Simulation summary

When BI₃(ads) → BI₂(ads) + I(ads) on the Mo(321) surface is calculated with harmonic transition-state theory on RPBE//rev-vdW-DF2 (remark: an adsorbate has partly split; the saddle is mainly another motion than the bond's breaking; a reactant or product has no intact minimum; further bonds break past the saddle), the log10 of the forward rate constant in s⁻¹ (200 °C) is 12.2, the log10 of the forward rate constant in s⁻¹ (300 °C) is 12.2 and the log10 of the forward rate constant in s⁻¹ (400 °C) is 12.3.

When S replacing a dangling-bond N atom whose three back-bonds go to Ga, near the SiO₂/Al₀.₂₅Ga₀.₇₅N interface on the polar faces of Al₀.₂₅Ga₀.₇₅N (1.1 Å deep in Al₀.₂₅Ga₀.₇₅N, interface 2, N-face (0001̄) Al₀.₂₅Ga₀.₇₅N/SiO₂) is calculated with DFT (r2SCAN) (remark: one site in one model; a metastable level in HSE06; the same calculation in HSE06 missed its lab check), the transition level above valence band of Al0.25Ga0.75N (+1/0) is 0.30 eV.

We ran harmonic transition-state theory on RPBE//rev-vdW-DF2 on the elementary reaction AlH2(Cp)* → AlH(Cp)* + H* at the Al/Co-terminated (110) face of CoAl (remark: an adsorbate's ring lies on the surface, and has nearly left its metal) and found that its log10 of the forward rate constant in s⁻¹ (200 °C) is 12.9, its log10 of the forward rate constant in s⁻¹ (300 °C) is 13.0, its log10 of the forward rate constant in s⁻¹ (400 °C) is 13.0 and its log10 of the backward rate constant in s⁻¹ (300 °C, per site at unit coverages) is 12.8.

We ran RPBE-D3//r2SCAN+rVV10 on SiMe3Cl adsorbed on β-Si3N4(0001) with 6.0 Si-H and 6.0 NH per nm² (not dissociated, surface concentration 0.67E14 cm-2) (remark: not checked against measurements) and found that its adsorption energy (negative if bound) is -0.53 eV.

We ran rev-vdW-DF2 on SiH₃CH₃ on Co/Si-terminated CoSi(100) with 6.8 preadsorbed CH₃ per nm² (supercell area of 1.17 nm²) (remark: this method missed its lab check on clean surfaces; it may split as it lands) and found that its change in adsorption energy from the clean surface (positive if weaker) is 0.77 eV.

We ran r2SCAN on HSE06 geometries on Li on C's site in C (Fd-3m) (charge -1, spin 1, about Cs symmetry, nucleus: Li with 6 C at 1.68 to 2.45 Å, part of the defect, 1.81 Å from the atom with the most spin) and found that its isotropic ⁷Li hyperfine coupling a is -0.58 MHz, its axial ⁷Li hyperfine coupling b (A∥ = a + 2b) is -3.01 MHz, its quadrupole coupling eQVzz/h of ⁷Li is 0.60 MHz and its net spin on the atom (in its Voronoi cell) is 0.184 electrons.

We ran DD-PBE0 on HSE06 geometries on substitutional vanadium on the B site in cubic boron nitride (charge -1, spin 3/2, about C3v symmetry, nucleus: N with 3 B at 1.50 to 1.51 Å and 1 V at 1.86 Å, 1.86 Å from the atom with the most spin, mean of 3 alike) and found that its isotropic ¹⁴N hyperfine coupling a is -2.96 MHz, its axial ¹⁴N hyperfine coupling b (A∥ = a + 2b) is -0.30 MHz, its quadrupole coupling eQVzz/h of ¹⁴N is -2.57 MHz and its net spin on the atom (in its Voronoi cell) is 0.041 electrons.

When the CH₂CCH/Rh(100) adsorption system is calculated with optB88-vdW//rev-vdW-DF2 (remark: the same calculation in rev-vdW-DF2 missed its lab check), the formation energy (against CH4(g) and H2(g)) is 2.15 eV.

When Ni substituting for Sc at the coincidence interface of Al3Sc(111) with Ti(0001) (one solute atom per 0.87 nm², matched at 1:4 surface cells, rotated by 0°, Ti strained by -1.6% and -1.6%) is calculated with DFT-PBEsol (remark: not checked against measurements; an idealized interface, with no sites tried inside the Ti), the segregation energy from a substitutional site in bulk Al3Sc (negative if bound) (most stable site) is -1.00 eV.

We ran PBEsol on HSE06 geometries on W on Hf's site next to a vacancy of O in monoclinic HfO2 (P21/c) (charge -1, spin 3/2, on the O site with 3 Hf at a mean 2.08 Å, about C1 symmetry) and found that its net spin on all the Hf atoms is 0.35 electrons, its net spin on all the O atoms is 0.69 electrons and its net spin on all the W atoms is 1.96 electrons.

When the band of the rock of CH3 bonded to C (the 2nd highest in wavenumber of 3 such; 2 modes per cell) at the reacting site before the step O-H* + O-SiH2(NHtBu)* → (O)2SiH2* + tBuNH2 (earlier: SiH2(NHtBu)2 binds at O-H and loses NHtBu as tBuNH2) on amorphous InGaZnO₄ slab bearing 6.9 OH per square nanometer of surface (1.2 nm² surface cell) is calculated with r2SCAN+rVV10 (remark: one small patch, and a learned potential made the glass), the share of the named motion in the band is 79 %.

When Ta_Zn in ordered Mg₀.₂₅Zn₀.₇₅Se (P4̄3m) (atomically ordered alloy) is calculated with r2SCAN with HSE06 band edges (remark: spin-orbit coupling matters here, and is left out; less sure for a partly filled d or f shell; an unsure finite-size correction; the host's gap may be too narrow), the transition level above valence band (+3/+2) is 0.58 eV and the transition level below conduction band (+3/+2) is 2.06 eV.

When Rh_i in amorphous MgAl₂O₄ (in charge state -1, EF = (E_VBM + E_CBM)/2, averaged over the most favourable site per cell) is calculated with PBEsol on r2SCAN geometries (remark: not checked against measurements; a learned potential made the glass), the solution energy (against bulk Rh) is 3.93 eV and the solution energy (against a free Rh atom) is -2.74 eV.

We ran DFT (r2SCAN) on an O atom (bonded to 2 Ga and 1 Zn; 3.16 Å from the defect) at an O vacancy with one H 2.2 Å away (charge -1; as H on metal; the missing O was bonded to 1 Ga and 3 Zn; the metals nearest to the vacant site are Zn at 1.5 Å, Zn at 1.9 Å, Zn at 2.1 Å, Ga at 2.3 Å and Ga at 3.4 Å) in amorphous gallium zinc oxide with an atomic Ga:Zn ratio of 1:1 (remark: not checked against measurements; a learned potential made the glass; the structure isn't a minimum in HSE06; metals trap two of the electrons; without the cell's charged background, about 0.2 eV higher per unit of positive charge; with the core hole its sign may differ) and found that its initial-state O 1s binding-energy shift (relative to its element's mean in the defect-free film) is -0.06 eV and its initial-state O 1s binding-energy shift (relative to the same atom without the defect) is -0.23 eV.

When gaseous WF5 (name: tungsten pentafluoride) is calculated with binary-encounter-Bethe (BEB) theory on G0W0 levels//ωB97X-D3(BJ) (remark: not checked against measurements), the total electron-impact ionization cross section at 10 eV is 0.0256 Å², the total electron-impact ionization cross section at 12 eV is 0.114 Å², the total electron-impact ionization cross section at 15 eV is 0.237 Å², the total electron-impact ionization cross section at 20 eV is 1.49 Å², the total electron-impact ionization cross section at 30 eV is 4.52 Å² and the total electron-impact ionization cross section at 50 eV is 7.76 Å².

When one triplet O2 molecule in glassy Sc₂O₃ (at rest in the lowest-energy site of one cell, centered 2.32 Å from the nearest atom of the pristine glass, shortest contact O–Sc 2.38 Å) is calculated with r2SCAN+rVV10 (remark: a learned potential made the glass; the search can miss sites where the gas takes an electron or reacts; the gas is partly an ion, which semilocal DFT favours; some of the gas's spin passes to the glass), the harmonic wavenumber of the guest with the glass held still (highest mode) is 1310 cm-1, the harmonic wavenumber of the guest with the glass held still (2nd highest mode) is 320 cm-1, the harmonic wavenumber of the guest with the glass held still (3rd highest mode) is 270 cm-1, the harmonic wavenumber of the guest with the glass held still (4th highest mode) is 230 cm-1, the harmonic wavenumber of the guest with the glass held still (5th highest mode) is 200 cm-1 and the harmonic wavenumber of the guest with the glass held still (6th highest mode) is 120 cm-1.

When the gas-phase dissociative ionization e⁻ + AlCl2(SMe) → AlCl2 + SMe⁺ (rearranged) + 2 e⁻ is calculated with r2SCAN-D4//ωB97X-D3(BJ) (remark: not checked against measurements), the thermochemical threshold energy at 0 K is 11.60 eV.

We ran DFT (r2SCAN) on migration of the Nb_Zr–Va_Zr pair in rock-salt zirconium nitride (Fm3̄m) (path: the lowest for long-range travel) (remark: a rival form or path lies close; not checked against measurements) and found that its migration volume (positive if pressure raises the barrier) is 7.9 Å³, its slope of the migration barrier with tensile biaxial strain in the (001) plane (minimum over orientations) is -350 meV/%, its slope of the migration barrier with tensile biaxial strain in the (001) plane (maximum over orientations) is -132 meV/%, its slope of the migration barrier with tensile strain under uniaxial stress along [100] (minimum over orientations) is -144 meV/% and its slope of the migration barrier with tensile strain under uniaxial stress along [100] (maximum over orientations) is 35 meV/%.

We ran TASK on interstitial O near the a-Al₂O₃/a-SiO₂ interface (distance to interface 1 = 4.7 Å, in a-Al₂O₃, local coordination 2 Al + 1 O at q = +1, 3 Al at q = -2) (remark: one site in one model; shallow levels aren't counted; includes a wider rearrangement of the stack; the defect moves or rebonds away from this site; its depth differs with its charge) and found that its stable charge with the Fermi level at the VBM of amorphous Al2O3 is 0.00 e and its stable charge with the Fermi level at the CBM of amorphous Al2O3 is -2 e.

When the etch step (*AsH)(*Cl)InCl2 → the surface without it + InCl3(g) (InCl3 leaving; once the site has reacted with 3 HCl) on unpassivated InAs(110) surface (1.57 nm² supercell) is calculated with ωB97M-V//r2SCAN+rVV10 (remark: not checked against measurements; it's only for a move to another site), the reaction energy (to the adsorbed products, before desorption) is 0.00 eV.

We ran HSE06 on r2SCAN geometries on an O atom (bonded to 3 In and 1 Zn; to 2 In and 2 Zn without the defect; 1.91 Å from the defect) at an O vacancy holding two H (charge 0; as two H on metals; the missing O was bonded to 1 In and 3 Zn; nearest metals Zn at 1.8 Å, In at 1.8 Å, Zn at 2.2 Å, Zn at 2.7 Å and In at 3.2 Å) in amorphous indium zinc oxide with an atomic In:Zn ratio of 1:2 (remark: such values missed their lab check; a learned potential made the glass; the sign means little, as η is near 1) and found that its quadrupole coupling C_Q of ¹⁷O is -2.46 MHz.

We ran DFT (r2SCAN) on a Zn atom (neighbours O at 1.89, 1.92, 1.98 and 2.01 Å; nearest metal Ga at 2.86 Å) in amorphous Ga-Zn oxide (Ga:Zn = 5:1) (defect-free, quenched sample 5) (remark: not checked against measurements; a learned potential made the glass) and found that its initial-state Zn 1s binding-energy shift (relative to its element's mean in the defect-free film) is 0.14 eV.

We ran r2SCAN ΔSCF on r2SCAN+rVV10 geometries on a C atom (bonded to 3 H and N; one of 4 alike) of intact adsorbed Hf(NEtMe)4 on bare C54-TiSi2(001) (coverage 0.64 per nm²) (remark: its lab check passed, but had no case like this; the thin slab distorts; the surface is metastable, as it has a lower form) and found that its core-level C 1s binding energy (from the Fermi level, calibrated to one measured line) is 285.60 eV.

When a single Zn adatom at a B step (with a triangular microfacet) of Ir(111) is calculated with transition-state theory on RPBE with r2SCAN+rVV10's prefactor (remark: the same calculation in r2SCAN+rVV10 missed its lab check on barriers), the rate per path of descending the step by a hop (25 °C) is 9.5e+09 s⁻¹, the rate per path of descending the step by a hop (100 °C) is 2.9e+10 s⁻¹ and the rate per path of descending the step by a hop (250 °C) is 1e+11 s⁻¹.

We ran r2SCAN ΔSCF on r2SCAN+rVV10 geometries on an O atom (in C4H12NO3Si; bonded to O and Si; accepting an H bond from O) of the adsorbed product of the step O-SiH2(NEt2)* + O3 → O-SiH(NEt2)(OOOH)* (earlier: SiH2(NEt2)2 binds at O-H and loses NEt2 as HNEt2) on α-cristobalite SiO2(101) with 4.9 single silanols per nm² (coverage 0.61 per nm²) (remark: not checked against measurements; the product may have lower forms; less sure, as electrons probably drifted into a level that the hole pulls down) and found that its core-level O 1s binding-energy shift (relative to O bonded to O in gaseous O3) is -3.00 eV and its final-state (screening) part of the O 1s shift (relative to O bonded to O in gaseous O3) is -1.99 eV.

We ran r2SCAN+rVV10 on a bilayer of HfSSe (S-Hf-Se from the bottom) on HfSe2 sliding from AbC AcB to AbC BaC stacking (sites lettered from the bottom, anions in capitals, strained to a common lattice) (remark: not checked against measurements) and found that its interlayer binding energy (in AbC BaC stacking) is 16.31 meV/Å², its sliding barrier (out of AbC BaC stacking) is 12.93 meV per unit cell, its sliding barrier per area (out of AbC BaC stacking) is 1.081 meV/Å², its sliding barrier (out of AbC AcB stacking) is 12.09 meV per unit cell and its peak interlayer shear stress (out of AbC BaC stacking) is 250 MPa.

We ran DFT (r2SCAN) on the Va_O-Hᵢ associate in alpha-quartz germanium dioxide (charge state -1) (remark: such values missed their lab check) and found that its initial-state O 1s binding-energy shift from the perfect crystal (one atom 0.1 Å from the defect's centre) is -0.81 eV, its initial-state Ge 2p binding-energy shift from the perfect crystal (mean over 2 atoms 2.0 Å from the defect's centre) is -0.62 eV, its initial-state O 1s binding-energy shift from the perfect crystal (mean over 2 atoms 2.6 Å from the defect's centre) is -0.81 eV, its initial-state O 1s binding-energy shift from the perfect crystal (mean over 2 atoms 2.7 Å from the defect's centre) is -0.89 eV, its initial-state Ge 2p binding-energy shift from the perfect crystal (mean over 2 atoms 3.0 Å from the defect's centre) is -0.80 eV and its initial-state O 1s binding-energy shift from the perfect crystal (mean over 2 atoms 3.3 Å from the defect's centre) is -0.39 eV.

We ran PBEsol on HSE06 geometries on In_P in zinc-blende indium phosphide (charge +3, spin 1/2, about Cs symmetry, nucleus: In with 4 P at 2.54 to 2.58 Å, 6.51 Å from the atom with the most spin, mean of 2 alike) (remark: this charge is never the stable one) and found that its net spin on the atom (in its Voronoi cell) is 0.005 electrons.

When the F_O-W_Hf associate in ordered Hf₀.₅Zr₀.₅O₂ (Pc) (polar orthorhombic phase, Hf and Zr in alternate (001) planes, charge -1, spin 1, on the O site with 2 Hf and 1 Zr at a mean 2.11 Å, about C1 symmetry, nucleus: O with 1 W at 2.05 Å, 1 Hf at 2.11 Å and 2 Zr at 2.13 to 2.22 Å, 2.05 Å from the atom with the most spin) is calculated with PBEsol on HSE06 geometries, the isotropic ¹⁷O hyperfine coupling a is 1.34 MHz, the axial ¹⁷O hyperfine coupling b (A∥ = a + 2b) is 2.55 MHz, the quadrupole coupling eQVzz/h of ¹⁷O is -1.79 MHz and the net spin on the atom (in its Voronoi cell) is 0.070 electrons.

We ran B3LYP-D4/C-PCM on the second transition state in the aqueous oxidation of the Si-C bond of Si(OH)2F-CH3 (a cluster model of a low-k organosilicate) by HO2⁻ (3 further explicit waters, etchant at 1 mol/L, multistep oxidation; at this point: C-O forms, Si-C breaks, O-O breaks and H transfer) and found that its Si-C distance (bond to the leaving group) is 2.102 Å and its magnitude of the imaginary frequency is 555 cm-1.

When an O atom (bonded to 2 Ga and 1 Zn; 3.38 Å from the defect) at interstitial H (charge -1; as a hydroxyl; nearest metals Ga at 2.5 Å, Ga at 2.5 Å, Ga at 2.6 Å, Ga at 3.0 Å and Ga at 3.1 Å) in amorphous gallium zinc oxide with an atomic Ga:Zn ratio of 2:1 is calculated with HSE06 on r2SCAN geometries (remark: such values missed their lab check; a learned potential made the glass; metals trap two of the electrons; includes a lasting rearrangement of the glass), the quadrupole coupling C_Q of ¹⁷O is 5.04 MHz.

When the gas-phase ligand-exchange reaction TaH₃Br₂ + BH₃ → TaH₄Br + BH₂Br is calculated with ωB97X-D3(BJ), the Ta-Br distance (reacting bond in the first reactant) is 2.40 Å, the Ta-Br Mayer bond order (reacting bond in the first reactant) is 1.21, the Hirshfeld charge on the Ta in the first reactant is 0.46 e, the B-H distance (reacting bond in the second reactant) is 1.20 Å, the B-H Mayer bond order (reacting bond in the second reactant) is 0.98 and the Hirshfeld charge on the B in the second reactant is 0.18 e.